Relaxed structures from a DFT study of Co substituting for Al at the Σ5 (210)[001] symmetric tilt grain boundary in CsCl-type RuAl

They can include metastable forms and reference structures, such as a clean host or a free molecule. Learned potentials proposed many of the starting structures, and made any amorphous part.

A periodic cell (Al101CoRu102, net moment 3.7 μB), relaxed in r2SCAN with the first 36 atoms held:
204
Lattice="8.9491 0 0 0 13.3405 0 0 0 23.1187" pbc="T T T"
Al 1.492 8.792 0.239
Al 4.475 8.792 0.239
Al 7.458 8.792 0.239
Ru 0 10.866 0.193
Ru 2.983 10.866 0.193
Ru 5.966 10.866 0.193
Al 1.492 2.019 0.323
Al 4.475 2.019 0.323
Al 7.458 2.019 0.323
Ru 0 4.009 0.529
Ru 2.983 4.009 0.529
Ru 5.966 4.009 0.529
Al 1.492 5.805 1.626
Al 4.475 5.805 1.626
Al 7.458 5.805 1.626
Al 1.492 12.457 1.63
Al 4.475 12.457 1.63
Al 7.458 12.457 1.63
Ru 0 7.885 1.984
Ru 2.983 7.885 1.984
Ru 5.966 7.885 1.984
Al 1.492 3.628 21.249
Al 4.475 3.628 21.249
Al 7.458 3.628 21.249
Ru 0 8.159 21.508
Ru 2.983 8.159 21.508
Ru 5.966 8.159 21.508
Ru 0 1.497 21.608
Ru 2.983 1.497 21.608
Ru 5.966 1.497 21.608
Al 1.492 12.789 22.153
Al 4.475 12.789 22.153
Al 7.458 12.789 22.153
Ru 1.492 6.187 22.344
Ru 4.475 6.187 22.344
Ru 7.458 6.187 22.344
Ru 0 1.167 2.053
Ru 2.983 1.168 2.053
Ru 5.966 1.167 2.052
Al 1.492 3.219 2.714
Al 4.475 3.219 2.715
Al 7.458 3.219 2.715
Al 1.492 9.859 2.74
Al 4.475 9.86 2.739
Al 7.457 9.86 2.739
Ru 0 5.167 3.467
Ru 2.983 5.167 3.466
Ru 5.966 5.167 3.467
Ru 0 11.796 3.463
Ru 2.983 11.796 3.463
Ru 5.966 11.797 3.464
Al 1.492 0.492 4.095
Al 4.475 0.493 4.095
Al 7.458 0.493 4.095
Al 1.492 7.201 4.061
Al 4.475 7.201 4.06
Al 7.457 7.202 4.06
Ru 0.001 2.49 4.707
Ru 2.983 2.49 4.708
Ru 5.966 2.49 4.707
Ru 0 9.169 4.726
Ru 2.984 9.169 4.726
Ru 5.966 9.169 4.726
Al 1.492 4.461 5.451
Al 4.475 4.459 5.452
Al 7.457 4.459 5.452
Al 1.492 11.109 5.523
Al 4.475 11.109 5.523
Al 7.458 11.109 5.523
Ru 2.985 6.506 6.055
Ru 5.966 6.506 6.056
Ru 8.947 6.506 6.055
Ru 0 13.132 6.077
Ru 2.984 13.132 6.076
Ru 5.967 13.133 6.078
Al 1.492 1.817 6.702
Al 4.474 1.818 6.699
Al 7.459 1.819 6.699
Al 1.491 8.493 6.706
Al 4.476 8.493 6.708
Al 7.457 8.493 6.708
Ru 0.001 3.796 7.441
Ru 2.982 3.796 7.441
Ru 5.966 3.794 7.442
Ru 0.001 10.396 7.555
Ru 2.983 10.396 7.555
Ru 5.966 10.397 7.554
Al 1.492 5.824 7.966
Al 4.476 5.819 7.973
Al 7.456 5.819 7.973
Al 1.492 12.482 8.036
Al 4.476 12.48 8.037
Al 7.457 12.48 8.037
Ru 2.986 1.162 8.723
Ru 5.967 1.165 8.722
Ru 8.946 1.162 8.723
Ru 0 7.785 8.812
Ru 2.983 7.786 8.812
Ru 5.966 7.783 8.816
Al 1.492 3.074 9.46
Al 4.474 3.081 9.464
Al 7.459 3.081 9.464
Al 1.492 9.711 9.69
Al 4.477 9.711 9.69
Al 7.455 9.71 9.69
Ru 0.009 5.177 9.95
Ru 2.975 5.177 9.95
Ru 5.967 5.175 9.959
Ru 0.001 11.838 10.046
Ru 2.983 11.838 10.046
Ru 5.966 11.84 10.051
Al 1.492 0.541 10.589
Al 4.48 0.547 10.593
Al 7.454 0.547 10.593
Ru 1.491 7.145 10.793
Ru 4.468 7.144 10.794
Ru 7.462 7.145 10.794
Ru 0.005 2.45 11.72
Ru 2.978 2.449 11.719
Ru 5.966 2.483 11.763
Al 1.492 4.53 11.821
Al 4.454 4.548 11.803
Al 7.479 4.548 11.803
Al 1.492 11.33 11.886
Al 4.471 11.329 11.886
Al 7.461 11.329 11.886
Ru 0.001 9.34 12.088
Ru 2.982 9.34 12.088
Ru 5.966 9.342 12.086
Al 1.491 0.899 13.193
Al 4.467 0.889 13.193
Al 7.464 0.888 13.193
Al 1.492 7.548 13.188
Al 4.478 7.548 13.187
Al 7.455 7.548 13.187
Ru 5.966 5.465 13.533
Ru 0.006 5.469 13.568
Ru 2.978 5.469 13.568
Ru 0.001 12.185 13.617
Ru 2.982 12.185 13.618
Ru 5.966 12.181 13.609
Co 1.492 3.455 14.257
Al 4.485 3.478 14.278
Al 7.449 3.478 14.277
Al 1.491 10.131 14.276
Al 4.478 10.131 14.275
Al 7.455 10.132 14.275
Ru 5.966 1.54 15.022
Ru 0.006 1.557 15.041
Ru 2.977 1.558 15.041
Ru 2.986 8.186 15.024
Ru 5.966 8.18 15.028
Ru 8.946 8.186 15.024
Al 4.48 6.146 15.62
Al 7.453 6.146 15.62
Al 1.492 6.164 15.62
Al 1.491 12.846 15.662
Al 4.481 12.844 15.66
Al 7.451 12.843 15.659
Ru 0.021 4.163 16.236
Ru 2.964 4.163 16.237
Ru 5.966 4.177 16.278
Ru 0 10.852 16.269
Ru 2.983 10.852 16.269
Ru 5.966 10.85 16.27
Al 1.492 8.879 17.013
Al 4.473 8.881 17.013
Al 7.46 8.881 17.014
Al 1.492 2.228 17.101
Al 4.481 2.237 17.084
Al 7.451 2.238 17.084
Ru 2.985 0.208 17.637
Ru 5.966 0.209 17.642
Ru 8.947 0.208 17.636
Ru 2.986 6.824 17.611
Ru 5.967 6.835 17.614
Ru 8.947 6.824 17.612
Al 1.492 4.841 18.255
Al 4.477 4.843 18.258
Al 7.457 4.843 18.258
Al 1.492 11.522 18.261
Al 4.476 11.523 18.262
Al 7.457 11.523 18.262
Ru 0.001 9.543 19
Ru 2.983 9.543 19
Ru 5.966 9.544 18.999
Ru 2.986 2.944 19.108
Ru 5.967 2.944 19.113
Ru 8.947 2.944 19.108
Al 1.492 7.519 19.523
Al 4.475 7.519 19.527
Al 7.458 7.519 19.527
Al 1.492 0.86 19.601
Al 4.475 0.859 19.6
Al 7.458 0.859 19.6
Ru 0 12.173 20.284
Ru 2.983 12.173 20.284
Ru 5.967 12.173 20.287
Ru 0.001 5.553 20.361
Ru 2.983 5.553 20.361
Ru 5.966 5.553 20.363
Al 1.492 10.257 21.022
Al 4.475 10.256 21.022
Al 7.457 10.256 21.021

A slab (Al101CoRu102, net moment 5.8 μB), relaxed in r2SCAN with the first 36 atoms held:
204
Lattice="8.9491 0 0 0 13.3405 0 0 0 34.93" pbc="T T F"
Al 1.495 3.651 14.6
Al 4.478 3.651 14.6
Al 7.461 3.651 14.6
Ru 0.003 8.196 14.879
Ru 2.986 8.196 14.879
Ru 5.969 8.196 14.879
Ru 0.003 1.522 14.97
Ru 2.986 1.522 14.97
Ru 5.969 1.522 14.97
Al 1.495 12.817 15.51
Al 4.478 12.817 15.51
Al 7.461 12.817 15.51
Ru 1.495 6.225 15.707
Ru 4.478 6.225 15.707
Ru 7.461 6.225 15.707
Ru 0.003 10.901 16.637
Ru 2.986 10.901 16.637
Ru 5.969 10.901 16.637
Al 1.495 8.833 16.731
Al 4.478 8.833 16.731
Al 7.461 8.833 16.731
Al 1.495 2.046 16.805
Al 4.478 2.046 16.805
Al 7.461 2.046 16.805
Ru 0.003 4.036 16.999
Ru 2.986 4.036 16.999
Ru 5.969 4.036 16.999
Al 1.495 5.83 18.106
Al 4.478 5.83 18.106
Al 7.461 5.83 18.106
Al 1.495 12.474 18.094
Al 4.478 12.474 18.094
Al 7.461 12.474 18.094
Ru 0.003 7.904 18.471
Ru 2.986 7.904 18.471
Ru 5.969 7.904 18.471
Al 1.495 0.699 6.539
Al 4.478 0.699 6.539
Al 7.461 0.699 6.539
Al 1.495 7.336 6.501
Al 4.478 7.336 6.501
Al 7.461 7.336 6.501
Ru 0.003 5.449 7.019
Ru 2.986 5.449 7.019
Ru 5.969 5.449 7.019
Ru 0.003 12.149 7.021
Ru 2.986 12.149 7.021
Ru 5.969 12.149 7.021
Al 1.495 3.527 7.737
Al 4.478 3.527 7.737
Al 7.461 3.527 7.737
Al 1.495 10.203 7.706
Al 4.478 10.203 7.706
Al 7.461 10.203 7.706
Ru 0.003 1.567 8.327
Ru 2.986 1.567 8.327
Ru 5.969 1.567 8.327
Ru 0.003 8.224 8.272
Ru 2.986 8.224 8.272
Ru 5.969 8.224 8.272
Al 1.495 6.177 9.001
Al 4.478 6.177 9.001
Al 7.461 6.177 9.001
Al 1.495 12.86 9.025
Al 4.478 12.86 9.025
Al 7.461 12.86 9.025
Ru 0.003 4.186 9.704
Ru 2.986 4.186 9.704
Ru 5.969 4.186 9.704
Ru 0.003 10.868 9.674
Ru 2.986 10.868 9.674
Ru 5.969 10.868 9.674
Al 1.495 8.878 10.322
Al 4.478 8.878 10.322
Al 7.461 8.878 10.322
Al 1.495 2.233 10.421
Al 4.478 2.233 10.421
Al 7.461 2.233 10.421
Ru 0.004 0.225 10.999
Ru 2.987 0.225 10.999
Ru 5.97 0.225 10.999
Ru 0.004 6.862 10.974
Ru 2.987 6.862 10.974
Ru 5.97 6.862 10.974
Al 1.495 4.878 11.65
Al 4.478 4.878 11.65
Al 1.495 11.549 11.64
Al 4.478 11.549 11.64
Al 7.461 11.549 11.64
Al 7.461 4.878 11.65
Ru 0.003 9.561 12.336
Ru 2.987 9.561 12.336
Ru 5.97 9.561 12.336
Ru 0.004 2.963 12.469
Ru 2.987 2.963 12.469
Ru 5.97 2.963 12.468
Al 1.495 7.555 12.891
Al 4.478 7.555 12.891
Al 7.461 7.555 12.891
Al 1.495 0.892 12.957
Al 4.478 0.892 12.957
Al 7.461 0.892 12.957
Ru 0.003 12.207 13.645
Ru 2.986 12.207 13.644
Ru 5.969 12.207 13.645
Ru 0.003 5.592 13.73
Ru 2.987 5.592 13.73
Ru 5.97 5.592 13.73
Al 1.495 10.282 14.361
Al 4.478 10.282 14.361
Al 7.461 10.282 14.361
Ru 0.004 1.187 18.535
Ru 2.986 1.187 18.535
Ru 5.969 1.185 18.532
Al 1.495 3.237 19.2
Al 4.479 3.239 19.198
Al 7.46 3.239 19.198
Al 1.495 9.862 19.258
Al 4.478 9.863 19.256
Al 7.461 9.863 19.256
Ru 0.004 5.19 19.941
Ru 2.986 5.19 19.941
Ru 5.97 5.19 19.94
Ru 0.004 11.816 19.921
Ru 2.986 11.815 19.921
Ru 5.97 11.814 19.917
Al 1.495 0.505 20.579
Al 4.478 0.503 20.578
Al 7.461 0.503 20.578
Al 1.495 7.209 20.566
Al 4.478 7.208 20.563
Al 7.461 7.208 20.563
Ru 0 2.508 21.192
Ru 2.99 2.508 21.192
Ru 5.97 2.504 21.189
Ru 0.002 9.165 21.231
Ru 2.989 9.165 21.231
Ru 5.97 9.166 21.231
Al 1.495 4.488 21.907
Al 4.479 4.489 21.908
Al 7.46 4.489 21.908
Al 1.495 11.144 21.946
Al 4.48 11.142 21.945
Al 7.459 11.142 21.945
Ru 0.001 6.507 22.576
Ru 2.989 6.507 22.576
Ru 5.97 6.516 22.573
Ru 0 13.147 22.572
Ru 2.99 13.146 22.572
Ru 5.969 13.145 22.565
Al 1.495 1.816 23.17
Al 4.479 1.824 23.183
Al 7.46 1.824 23.183
Al 1.495 8.492 23.22
Al 4.48 8.491 23.233
Al 7.459 8.491 23.233
Ru 0.023 3.809 23.9
Ru 2.967 3.809 23.9
Ru 5.969 3.822 23.874
Ru 5.97 10.448 23.943
Ru 0.004 10.45 23.941
Ru 2.986 10.45 23.941
Al 1.495 5.833 24.506
Al 4.484 5.829 24.504
Al 7.455 5.828 24.504
Al 1.495 12.468 24.567
Al 4.481 12.455 24.567
Al 7.458 12.455 24.567
Ru 0.015 1.142 25.182
Ru 2.976 1.142 25.182
Ru 5.97 1.107 25.169
Ru 0.013 7.792 25.367
Ru 2.978 7.792 25.367
Ru 5.97 7.788 25.387
Co 1.495 3.071 25.847
Al 4.511 3.074 25.824
Al 7.428 3.074 25.823
Al 1.496 9.878 25.918
Al 4.477 9.86 25.923
Al 7.464 9.86 25.923
Ru 2.996 5.092 26.456
Ru 5.97 5.14 26.491
Ru 8.943 5.092 26.456
Ru 0.001 11.918 26.654
Ru 2.992 11.918 26.655
Ru 5.971 11.902 26.663
Al 1.496 0.569 27.208
Al 4.488 0.57 27.192
Al 7.453 0.569 27.193
Ru 1.494 7.065 27.326
Ru 4.417 7.078 27.341
Ru 7.524 7.078 27.341
Ru 2.993 2.567 27.809
Ru 8.947 2.567 27.808
Ru 5.97 2.554 27.865
Ru 0.024 9.129 27.886
Ru 2.967 9.128 27.885
Ru 5.971 9.092 27.879
Al 1.495 4.496 28.373
Al 4.479 4.49 28.387
Al 7.462 4.489 28.387
Al 4.482 11.035 28.42
Al 7.459 11.036 28.419
Al 1.496 11.07 28.424

A slab (Al101CoRu102, net moment 5.8 μB), relaxed in r2SCAN with the first 36 atoms held:
204
Lattice="8.9491 0 0 0 13.3405 0 0 0 34.93" pbc="T T F"
Al 1.495 3.651 14.6
Al 4.478 3.651 14.6
Al 7.461 3.651 14.6
Ru 0.003 8.196 14.879
Ru 2.986 8.196 14.879
Ru 5.969 8.196 14.879
Ru 0.003 1.522 14.97
Ru 2.986 1.522 14.97
Ru 5.969 1.522 14.97
Al 1.495 12.817 15.51
Al 4.478 12.817 15.51
Al 7.461 12.817 15.51
Ru 1.495 6.225 15.707
Ru 4.478 6.225 15.707
Ru 7.461 6.225 15.707
Ru 0.003 10.901 16.637
Ru 2.986 10.901 16.637
Ru 5.969 10.901 16.637
Al 1.495 8.833 16.731
Al 4.478 8.833 16.731
Al 7.461 8.833 16.731
Al 1.495 2.046 16.805
Al 4.478 2.046 16.805
Al 7.461 2.046 16.805
Ru 0.003 4.036 16.999
Ru 2.986 4.036 16.999
Ru 5.969 4.036 16.999
Al 1.495 5.83 18.106
Al 4.478 5.83 18.106
Al 7.461 5.83 18.106
Al 1.495 12.474 18.094
Al 4.478 12.474 18.094
Al 7.461 12.474 18.094
Ru 0.003 7.904 18.471
Ru 2.986 7.904 18.471
Ru 5.969 7.904 18.471
Al 1.494 0.702 6.544
Al 4.482 0.706 6.538
Al 7.456 0.705 6.538
Al 1.495 7.347 6.511
Al 4.477 7.331 6.506
Al 7.462 7.33 6.506
Ru 5.969 5.445 7.019
Ru 0.014 5.452 7.022
Ru 2.975 5.452 7.022
Ru 5.969 12.153 7.012
Ru 2.993 12.161 7.063
Ru 8.945 12.16 7.062
Al 1.495 3.511 7.739
Al 4.468 3.53 7.731
Al 7.471 3.531 7.731
Al 1.495 10.197 7.675
Al 4.49 10.203 7.703
Al 7.449 10.203 7.703
Ru 2.985 1.547 8.35
Ru 5.97 1.583 8.322
Ru 0.002 8.231 8.283
Ru 2.988 8.231 8.283
Ru 5.97 8.219 8.273
Ru 0.005 1.547 8.35
Al 1.495 6.177 9.006
Al 4.477 6.175 9.003
Al 7.461 6.174 9.003
Co 1.495 12.844 9.004
Al 4.506 12.863 9.034
Al 7.433 12.863 9.034
Ru 0.002 4.183 9.702
Ru 2.988 4.183 9.702
Ru 5.969 4.184 9.702
Ru 0.014 10.885 9.662
Ru 2.976 10.885 9.662
Ru 5.969 10.853 9.688
Al 1.495 8.879 10.325
Al 4.484 8.865 10.326
Al 7.455 8.866 10.326
Al 1.495 2.238 10.425
Al 4.479 2.23 10.425
Al 7.459 2.23 10.425
Ru 0.019 0.214 10.984
Ru 2.971 0.215 10.983
Ru 5.97 0.226 11.015
Ru 0.004 6.858 10.975
Ru 2.986 6.858 10.976
Ru 5.97 6.855 10.978
Al 1.495 11.542 11.648
Al 4.476 11.548 11.641
Al 7.463 11.547 11.641
Al 1.495 4.873 11.651
Al 4.476 4.874 11.651
Al 7.463 4.874 11.651
Ru 0.001 9.561 12.33
Ru 2.99 9.56 12.33
Ru 5.969 9.559 12.339
Ru 0.001 2.956 12.467
Ru 2.99 2.956 12.467
Ru 5.97 2.962 12.47
Al 1.495 7.557 12.891
Al 4.478 7.554 12.893
Al 7.461 7.554 12.893
Al 1.495 0.893 12.96
Al 4.476 0.893 12.962
Al 7.463 0.893 12.963
Ru 0.003 12.21 13.642
Ru 2.987 12.209 13.642
Ru 5.97 12.206 13.645
Ru 0.004 5.59 13.73
Ru 2.986 5.59 13.73
Ru 5.97 5.591 13.731
Al 1.495 10.281 14.358
Al 4.477 10.282 14.361
Al 7.462 10.282 14.361
Ru 0.003 1.187 18.533
Ru 2.986 1.187 18.533
Ru 5.969 1.187 18.533
Al 1.495 3.24 19.198
Al 4.478 3.24 19.198
Al 7.461 3.24 19.198
Al 1.495 9.862 19.256
Al 4.479 9.863 19.254
Al 7.46 9.863 19.254
Ru 0.004 5.191 19.944
Ru 2.987 5.19 19.944
Ru 5.97 5.19 19.943
Ru 0.004 11.814 19.919
Ru 2.987 11.814 19.919
Ru 5.97 11.814 19.918
Al 1.495 0.504 20.577
Al 4.478 0.504 20.577
Al 7.461 0.504 20.577
Al 1.495 7.21 20.563
Al 4.478 7.21 20.562
Al 7.461 7.21 20.562
Ru 0.003 2.505 21.189
Ru 2.986 2.505 21.189
Ru 5.969 2.506 21.188
Ru 0.001 9.168 21.229
Ru 2.989 9.169 21.229
Ru 5.97 9.168 21.23
Al 1.495 4.488 21.914
Al 4.479 4.487 21.914
Al 7.46 4.487 21.914
Al 1.495 11.144 21.946
Al 4.479 11.144 21.946
Al 7.461 11.144 21.946
Ru 0.002 6.516 22.576
Ru 2.988 6.516 22.575
Ru 5.97 6.516 22.574
Ru 0.004 13.147 22.566
Ru 2.986 13.147 22.566
Ru 5.97 13.147 22.566
Al 1.495 1.827 23.182
Al 4.48 1.827 23.182
Al 7.459 1.826 23.181
Al 1.495 8.498 23.22
Al 4.483 8.495 23.232
Al 7.457 8.495 23.233
Ru 0.001 3.82 23.885
Ru 2.988 3.82 23.885
Ru 5.97 3.822 23.887
Ru 0.003 10.452 23.942
Ru 2.987 10.452 23.942
Ru 5.97 10.454 23.944
Al 1.495 5.826 24.502
Al 4.482 5.83 24.509
Al 7.457 5.832 24.51
Al 1.495 12.465 24.57
Al 4.479 12.463 24.569
Al 7.461 12.463 24.568
Ru 0.001 1.121 25.17
Ru 2.99 1.12 25.17
Ru 5.97 1.118 25.172
Ru 0.015 7.796 25.364
Ru 2.978 7.797 25.361
Ru 5.969 7.791 25.382
Al 1.495 3.06 25.828
Al 4.489 3.071 25.834
Al 7.452 3.072 25.835
Al 1.496 9.877 25.922
Al 4.478 9.862 25.924
Al 7.463 9.86 25.925
Ru 0.009 5.105 26.472
Ru 2.983 5.101 26.471
Ru 5.97 5.135 26.498
Ru 0.001 11.91 26.662
Ru 2.992 11.911 26.662
Ru 5.971 11.903 26.664
Al 1.495 0.567 27.178
Al 4.483 0.569 27.184
Al 7.459 0.569 27.184
Ru 1.503 7.078 27.326
Ru 4.416 7.083 27.334
Ru 7.517 7.084 27.335
Ru 0.004 2.544 27.849
Ru 2.987 2.545 27.847
Ru 5.971 2.547 27.859
Ru 0.023 9.131 27.89
Ru 2.973 9.135 27.89
Ru 5.968 9.09 27.879
Al 1.496 4.474 28.375
Al 4.473 4.476 28.381
Al 7.468 4.477 28.381
Al 4.486 11.039 28.426
Al 7.457 11.035 28.425
Al 1.495 11.071 28.432

A slab (Al101CoRu102, net moment 6.1 μB), relaxed in r2SCAN with the first 36 atoms held:
204
Lattice="8.9491 0 0 0 13.3405 0 0 0 34.93" pbc="T T F"
Al 1.495 3.651 14.6
Al 4.478 3.651 14.6
Al 7.461 3.651 14.6
Ru 0.003 8.196 14.879
Ru 2.986 8.196 14.879
Ru 5.969 8.196 14.879
Ru 0.003 1.522 14.97
Ru 2.986 1.522 14.97
Ru 5.969 1.522 14.97
Al 1.495 12.817 15.51
Al 4.478 12.817 15.51
Al 7.461 12.817 15.51
Ru 1.495 6.225 15.707
Ru 4.478 6.225 15.707
Ru 7.461 6.225 15.707
Ru 0.003 10.901 16.637
Ru 2.986 10.901 16.637
Ru 5.969 10.901 16.637
Al 1.495 8.833 16.731
Al 4.478 8.833 16.731
Al 7.461 8.833 16.731
Al 1.495 2.046 16.805
Al 4.478 2.046 16.805
Al 7.461 2.046 16.805
Ru 0.003 4.036 16.999
Ru 2.986 4.036 16.999
Ru 5.969 4.036 16.999
Al 1.495 5.83 18.106
Al 4.478 5.83 18.106
Al 7.461 5.83 18.106
Al 1.495 12.474 18.094
Al 4.478 12.474 18.094
Al 7.461 12.474 18.094
Ru 0.003 7.904 18.471
Ru 2.986 7.904 18.471
Ru 5.969 7.904 18.471
Al 1.494 0.699 6.54
Al 4.478 0.699 6.54
Al 7.461 0.699 6.54
Al 1.495 7.336 6.501
Al 4.478 7.336 6.501
Al 7.461 7.336 6.501
Ru 0.003 5.449 7.019
Ru 2.986 5.449 7.019
Ru 5.969 5.449 7.019
Ru 0.003 12.149 7.021
Ru 2.986 12.149 7.021
Ru 5.969 12.149 7.021
Al 1.495 3.527 7.737
Al 4.478 3.527 7.737
Al 7.461 3.527 7.737
Al 1.495 10.203 7.707
Al 4.478 10.203 7.707
Al 7.461 10.203 7.707
Ru 0.003 1.567 8.327
Ru 2.986 1.567 8.327
Ru 5.969 1.567 8.327
Ru 0.003 8.224 8.272
Ru 2.986 8.224 8.272
Ru 5.969 8.224 8.272
Al 1.495 6.177 9.002
Al 4.478 6.177 9.002
Al 7.461 6.177 9.002
Al 1.495 12.86 9.025
Al 4.478 12.86 9.025
Al 7.461 12.86 9.025
Ru 0.003 4.186 9.703
Ru 2.986 4.186 9.703
Ru 5.969 4.186 9.703
Ru 0.003 10.868 9.675
Ru 2.986 10.868 9.674
Ru 5.969 10.868 9.675
Al 1.495 8.877 10.322
Al 4.478 8.877 10.322
Al 7.461 8.877 10.322
Al 1.495 2.233 10.421
Al 4.478 2.233 10.421
Al 7.461 2.233 10.421
Ru 0.004 0.225 11
Ru 2.986 0.225 11
Ru 5.97 0.225 11
Ru 0.004 6.862 10.974
Ru 2.987 6.862 10.974
Ru 5.97 6.862 10.974
Al 1.495 4.877 11.65
Al 4.478 4.877 11.65
Al 7.461 4.877 11.65
Al 1.495 11.549 11.64
Al 4.478 11.549 11.64
Al 7.461 11.549 11.64
Ru 0.004 9.561 12.336
Ru 2.986 9.561 12.336
Ru 5.97 9.56 12.336
Ru 0.004 2.963 12.469
Ru 2.987 2.963 12.469
Ru 5.97 2.963 12.469
Al 1.495 7.555 12.891
Al 4.478 7.555 12.891
Al 7.461 7.555 12.891
Al 1.495 0.892 12.957
Al 4.478 0.892 12.957
Al 7.461 0.892 12.957
Ru 0.003 12.207 13.645
Ru 2.986 12.207 13.645
Ru 5.969 12.207 13.644
Ru 0.003 5.592 13.73
Ru 2.986 5.592 13.73
Ru 5.97 5.592 13.73
Al 1.495 10.282 14.361
Al 4.478 10.282 14.361
Al 7.461 10.282 14.361
Ru 0.003 1.187 18.534
Ru 2.986 1.187 18.534
Ru 5.969 1.187 18.534
Al 1.495 3.239 19.199
Al 4.477 3.239 19.198
Al 7.462 3.239 19.198
Al 1.495 9.863 19.255
Al 4.478 9.864 19.253
Al 7.461 9.864 19.253
Ru 0.004 5.191 19.943
Ru 2.986 5.191 19.943
Ru 5.97 5.19 19.94
Ru 0.004 11.814 19.918
Ru 2.986 11.814 19.918
Ru 5.97 11.814 19.919
Al 1.495 0.504 20.58
Al 4.478 0.502 20.579
Al 7.461 0.503 20.579
Al 1.495 7.209 20.566
Al 4.478 7.208 20.564
Al 7.461 7.208 20.564
Ru 0.003 2.506 21.191
Ru 2.987 2.506 21.192
Ru 5.969 2.503 21.189
Ru 0.001 9.168 21.227
Ru 2.989 9.168 21.227
Ru 5.97 9.168 21.229
Al 1.495 4.487 21.915
Al 4.48 4.489 21.907
Al 7.459 4.489 21.907
Al 1.495 11.142 21.946
Al 4.478 11.144 21.946
Al 7.461 11.144 21.947
Ru 0.002 6.514 22.58
Ru 2.989 6.514 22.58
Ru 5.97 6.512 22.573
Ru 0.004 13.145 22.569
Ru 2.986 13.145 22.569
Ru 5.969 13.144 22.567
Al 1.495 1.824 23.181
Al 4.482 1.821 23.183
Al 7.457 1.82 23.183
Al 1.495 8.496 23.214
Al 4.487 8.493 23.229
Al 7.452 8.493 23.229
Ru 2.999 3.824 23.883
Ru 5.97 3.822 23.88
Ru 8.94 3.824 23.883
Ru 0.004 10.448 23.941
Ru 2.987 10.448 23.941
Ru 5.97 10.452 23.946
Al 1.495 5.818 24.506
Al 4.488 5.832 24.516
Al 7.451 5.832 24.516
Al 1.495 12.464 24.573
Al 4.48 12.459 24.573
Al 7.46 12.459 24.573
Ru 2.996 1.119 25.178
Ru 5.97 1.112 25.185
Ru 8.944 1.119 25.178
Ru 0.013 7.793 25.351
Ru 2.978 7.793 25.351
Ru 5.97 7.789 25.385
Al 1.495 3.057 25.772
Al 4.505 3.073 25.824
Al 7.435 3.073 25.825
Al 1.496 9.871 25.919
Al 4.476 9.855 25.923
Al 7.465 9.854 25.923
Ru 0.027 5.075 26.503
Ru 2.963 5.075 26.502
Ru 5.97 5.133 26.514
Ru 0 11.901 26.663
Ru 2.993 11.902 26.663
Ru 5.971 11.899 26.672
Al 1.496 0.561 27.166
Al 4.48 0.573 27.203
Al 7.46 0.574 27.204
Ru 1.496 7.057 27.288
Ru 4.399 7.067 27.339
Ru 7.54 7.067 27.339
Ru 0.042 2.603 27.806
Ru 2.95 2.603 27.806
Ru 5.969 2.578 27.872
Ru 0.026 9.116 27.895
Ru 2.966 9.117 27.895
Ru 5.97 9.066 27.875
Al 4.451 4.521 28.427
Al 7.489 4.52 28.428
Co 1.496 4.559 28.432
Al 4.486 11.021 28.424
Al 7.456 11.02 28.425
Al 1.496 11.063 28.432
